Calculated properties

A recoiling N atom in BN (h-BN structure, bonded to 3 B, 192-atom cell, 0 K, r2SCAN+rVV10 lattice parameters, PKA direction [0.16 -1 0.84 0.47] in four-index notation, 60° off-bond, 1.0 Å impact parameter on the N atom 4.2 Å ahead, individual trajectory, recoil energy 24.8 eV) was studied in r²SCAN molecular dynamics, where its time of the highest potential energy equals 25.5 fs, its distance of the struck atom from its site (at the highest potential energy) equals 2.81 Å, its closest B-B approach in the cell equals 2.23 Å, its closest B-N approach in the cell equals 1.28 Å and its closest N-N approach in the cell equals 1.48 Å.
Within r²SCAN molecular dynamics, a recoiling N atom in N2OSi2 (sinoite structure, axes c < b < a, PKA bonded to 3 Si, 200-atom supercell, 0 K, recoil about 3° off the line of one of its bonds, towards that neighbour, 3° from the nearest bond direction, 167° from the c axis, impact parameter 0.1 Å to the Si atom 1.7 Å ahead, single trajectory at 74 eV PKA energy) is found to have a time of the highest potential energy of 3.7 fs, a distance of the struck atom from its site (at the highest potential energy) of 0.93 Å, a closest N-N approach in the cell of 1.39 Å, a closest N-O approach in the cell of 1.39 Å, a closest N-Si approach in the cell of 0.90 Å and a closest O-O approach in the cell of 2.40 Å.
Within r²SCAN molecular dynamics, a recoiling Al atom in AlF3 (176-atom α-AlF3 supercell at 0 K, 6-fold F-coordinated recoil atom, v ∥ [-0.73 1 -0.27 0.68], 43° to the nearest bond, b = 0.8 Å for the F atom 3.6 Å ahead, one trajectory, T_recoil = 29.7 eV) is found to have a time of the highest potential energy of 58.0 fs, a distance of the struck atom from its site (at the highest potential energy) of 3.61 Å, a closest Al-Al approach in the cell of 2.28 Å, a closest Al-F approach in the cell of 1.36 Å and a closest F-F approach in the cell of 1.98 Å.
A recoiling N atom in N4Si3 (β-Si3N4, PKA on a threefold axis and bonded to 3 Si, 182-atom supercell, 0 K, recoil direction ~3° from [10-10], 6° from the direction to a bonded neighbor, impact parameter 0.2 Å with the Si atom 1.7 Å ahead, single trajectory, recoil energy 46.9 eV) was studied in r²SCAN molecular dynamics, where its time of the highest potential energy equals 67.4 fs, its distance of the struck atom from its site (at the highest potential energy) equals 1.79 Å, its closest N-N approach in the cell equals 1.26 Å, its closest N-Si approach in the cell equals 1.00 Å and its closest Si-Si approach in the cell equals 1.96 Å.